Calculated properties

compound, space group, system, method, remark, result
beta-Si3N4, P63/m, "P on Si's site next to P on Si's site, net spin 0 μB at charge 0 and 1 μB at charge -1", DD-r²SCAN, "it has rearranged away from the named sites; one charge is never the lowest (negative U); from an extrapolated curve; such barriers missed their lab check, and real ones can be far lower", "classical barrier for electron capture at charge state 0 (configuration-coordinate diagram) 0.01 eV; Marcus electron-capture barrier, q = 0 0.02 eV; hole capture barrier from Marcus theory (initial charge state -1) 1.39 eV"
zirconium nitride ZrN, Fm3̄m, Co_Zr at the (111) CTB with a cation twin plane, PBEsol on r²SCAN geometries, not checked against measurements; the reference site may not be converged; this method finds another magnetic state, "segregation energy at the site closest to the fault plane (negative = bound) -0.126 eV; segregation energy on the site near the fault that is lowest in r2SCAN but not in this method, negative if bound 0.007 eV"